First-principles data

According to HSE06 hybrid DFT, the (110) surface of LiPdH in P4/mmm (3.9 Å film) has a computed E_g of 0.3 eV.
According to r2SCAN meta-GGA, a (100)-oriented SrPdCuAsSb surface in P4/nmm (film thickness 9.0 Å) has a computed E_g of 0.0 eV.